| formula | space group | method | result |
|---|---|---|---|
| RaBaSe2 | R-3m | r2SCANh | computed lowest direct bandgap 3.17 eV; ρ 5.65 g cm⁻³; signed distance to the hull of all other phases (positive above) 3 meV per atom |
| Bi3O3SCl | P4/nmm, No. 129 | DFT-HSE06 | computed lowest direct bandgap 2.12 eV |
| YHCl2 | P63/mmc | DFT-HSE06 | computed lowest direct bandgap 5.37 eV |
| CsBa2Cl5 | I4/mcm | DFT-PBE | computed lowest direct bandgap 5.12 eV |
| CaCdSe2O6 | P2_1/c, No. 14 | DFT-r2SCAN | computed lowest direct bandgap 4.40 eV |
| WO5Te | P-1, No. 2 | DFT-HSE06 | computed lowest direct bandgap 4.31 eV |
| Be3H4Cl2 | P1 | DFT-HSE06 | computed lowest direct bandgap 6.21 eV; ρ 1.41 g cm⁻³ |
| CsMoCl4 | Cmcm | r2SCAN+U | computed lowest direct bandgap 2.12 eV |